Computed values

optB86b-vdW+U predicts that TiGe3O8 in C2/m has an electron band mass of 1.10 m_0.
optB88-vdW gives BaSrTi2O6 in Fm-3m (+2.25% shear strain between [001] and [110]) an electron band mass of 0.58 m_0.
PBE+SOC predicts that a sheet of PtTe2 (remark: doubtful) has an electron band mass of 0.21 m_0.
PBEsol predicts that Ga3AlN4 in Pm has an electron band mass of 0.21 m_0.
PBE predicts that lithium niobite (LiNbO2) (remark: doubtful) has an electron band mass of 1.79 m_0.
optB88-vdW gives Ga3AlO6 in Cm (at 4 GPa) an electron band mass of 0.27 m_0.
PBE+D3+SOC predicts that Cd2SnGeO6 in R3 (+0.5% biaxial strain in the (0001) plane) has an electron band mass of 0.13 m_0.
r²SCAN gives GeC7 in P-43m (-0.5% biaxial strain in the (001) plane) an electron band mass of 0.41 m_0.
PBEsol predicts that Ta2O5 in Pmmn has an electron band mass of 0.41 m_0.
PBEsol predicts that Al4AsSb3 in I-42m (-1.2% biaxial strain in the (001) plane) (remark: doubtful) has an electron band mass of 0.32 m_0.
PBE predicts that GeZrO4 in Pban (on the lattice of HfZrO4) has an electron band mass of 0.50 m_0.
PBE predicts that TiVO4 in P2_1/m (remark: doubtful: the gap is so narrow that the bands may be inverted) has an electron band mass of 1.50 m_0.
LDA predicts that CdSO4 in F-43m (at 1.5 GPa) has an electron band mass of 0.56 m_0.
PBEsol predicts that NaLaSn2O6 in I-42m has an electron band mass of 0.31 m_0.
LDA predicts that Pb2ZrTiO6 in P4mm (+2.4% biaxial strain in the (001) plane) (remark: doubtful) has an electron band mass of 0.83 m_0.
revPBE gives Ge5HfN8 in Pm an electron band mass of 0.24 m_0.
PBEsol gives InGaN2 in P3m1 (-1% biaxial strain in the (10-10) plane) an electron band mass of 0.06 m_0.
LDA predicts that Si5GeN8 in Pm (-1.2% uniaxial strain along [010]) has an electron band mass of 0.72 m_0.
PBEsol predicts that hexagonal La2O3 in P-3m1 (+1.6% biaxial strain in the (0001) plane, other dimensions held) has an electron band mass of 1.25 m_0.
mBJ predicts that SnGeS4 in P-3m1 (+2.25% shear strain between [11-20] and [0001]) (remark: doubtful) has an electron band mass of 0.51 m_0.
PBE predicts that Al5P3As2 in Imm2 (remark: doubtful) has an electron band mass of 0.32 m_0.
PBE gives Bi3AlO6 in R3 an electron band mass of 1.54 m_0.
PBEsol gives Al5PAs4 in I-4m2 (on the lattice of Ga5PAs4) (remark: doubtful) an electron band mass of 0.32 m_0.
PBEsol predicts that cubic K2TeBr6 in Fm-3m has an electron band mass of 0.34 m_0.